Calculated properties

* rhombohedral Co₂AgAl₄ (space group R3m): PET-OMat-S (machine-learned potential) lowest ω_opt(Γ) (< 0 if imaginary) 50.10 cm⁻¹
* rhombohedral Mn₃SiGe (space group R3̄m): DFT (LDA) magnetic moment 0.80 μB per atom
* tetragonal Sn₃AsTe₂(110) surface (space group I4/mmm), 6.1 Å thick: DFT (r2SCAN) (remark: doubtful) density of states within about 0.2 eV of the Fermi energy 0.454 states/eV per atom
* tetragonal MgZrAg(101) surface (space group P4/nmm), 12.6 Å thick: HSE12 calculated band-gap energy 0.00 eV
* tetragonal LaRhGa (space group P4/nmm), neutral La vacancy, 24-atom host supercell: DFT (r2SCAN) mean radial shift ⟨Δr⟩ of the defect's first neighbours (negative if inward) -0.027 Å, maximum atomic displacement in the host lattice 0.071 Å
* BaPt₂Ga₂, (100) film, ≈9 Å thick, Ga → In substitution at the outermost Ga sites: DFT-PBEsol density of states within about 0.2 eV of the Fermi energy 0.501 states/eV per atom
* tetragonal Ti₄Pd₄Au₃(101) surface (space group I4/mmm), 9.9 Å thick: GAM workfunction 3.80 eV
* trigonal W₂TiSiC₄(112̄0) surface (space group P3m1), 8.0 Å thick: optPBE-vdW electron affinity (EA) 4.59 eV
* rhombohedral CaGa₂P₂O₇ (space group R32): DFT (r2SCAN) formation enthalpy -2.21 eV/atom
* cubic CdZrF₆ (cadmium hexafluorozirconate) (space group Fm3̄m), (001) surface, 4.2 Å thick: GAM electron affinity (EA) 4.49 eV
* triclinic HgZn₂SeTe₂ (space group P1), neutral interstitial Hg, 24-atom supercell, elemental reference states: hybrid DFT (HSE06) (remark: doubtful: it includes the strain energy of another functional's geometry) E_form 2.22 eV
* monoclinic Ca₂MnBiO₆(010) surface (space group C2/m), 11.1 Å thick: hybrid DFT (HSE06) (remark: not the ground state) maximum atom-resolved spin moment 2.937 Bohr magnetons
* Rh8Co (space group I4/mmm), (001) surface, 7.5 Å film: DFT (LDA) (remark: not the ground state) workfunction 5.25 eV
* cubic V₂Al₃(001) surface (space group P4₁32), 6.6 Å thick: DFT (LDA) density of states within about 0.2 eV of the Fermi energy 0.966 states/eV per atom
* tetragonal Ta₂TiC₂Si (space group I4mm), neutral Ti vacancy, 30-atom host supercell: DFT-PBEsol density of states within about 0.4 eV of the Fermi energy 0.437 states/eV per atom
* tetragonal Sr₂YCu₃O₆ (space group P4/mmm): MACE-MPA-0 (machine-learned potential) Hill-averaged shear modulus G_H 28.97 GPa, E_Hill 78.95 GPa, C11 196.1 GPa, C12 83.05 GPa, C13 44.13 GPa, C33 147.4 GPa